First-principles data

SrPd2Ge2 [I4/mmm] was studied in r²SCAN, where its volume equals 19.9 Å³ per atom.

the calcium rhodium phosphide Ca₅Rh₁₉P₁₂ [P-62m] was studied in r²SCAN, where its bulk modulus equals 185 GPa.

Within r2SCAN+DMFT at 600 K with a fixed double counting, paramagnetic, the Fe-In-Sn compound Fe₃InSn₂ [P6/mmm] is found to have a paramagnet's gap by DMFT of 0.0 eV, a largest instantaneous local moment along one axis by DMFT of 2.20 μB and a lasting local moment by DMFT of 1.57 μB.

the titanium niobium silicide Ti₂NbSi [Cmcm] was studied in r²SCAN, where its density equals 5.51 g/cm³, its energy above competing phases equals 26 meV/atom, its cohesive energy equals 5.62 eV/atom and its states at Fermi level equals 0.66 per eV per atom.

Within r²SCAN, CsH₂O₂P [Pnma] is found to have a calculated band gap of 5.78 eV.

Measurements on GaMn3 (P63/mmc) find an ordered moment of 2.4 μB (D0_19, for Mn). Measurements on GaMn3 (D0_19, P63/mmc) find a saturation magnetisation of 0.0591 T (300 K, sputtered film on Ru (0001)). Within r²SCAN, D019 GaMn₃ [P6₃/mmc] is found to have a largest atomic moment of 3.76 μB, a magnetisation of 0.77 T, a size of the spin polarisation at Fermi level of 5 % and a lead of parallel spins over the best other order of -94 meV per magnetic atom.

the scandium chromium carbide Sc₃CrC₄ [Immm] was studied in r²SCAN, where its volume equals 11.5 Å³ per atom.

Within HSE, BaTe3 [P-421m] is found to have a calculated band gap of 1.52 eV.

Within r²SCAN, the sodium calcium oxide Na₂CaO₂ [P-3m1] is found to have a net moment of 0.00 μB per atom.

Within AFQMC on cohesion (with the RPA's size correction), Al₂CaS₂Se₂ [Cccm] is found to have a cohesive energy by AFQMC of 4.433 eV per atom and a share of the cohesive energy that comes from correlation of 32 %.

Cu₂S₂SeSi [Imm2] was studied in r²SCAN, where its shear modulus equals 36 GPa and its Young's modulus equals 94 GPa.

Within r²SCAN, the Sr-Pd-Ga compound Sr₃Pd₃Ga₂ [Pnma] is found to have a volume of 24.5 Å³ per atom.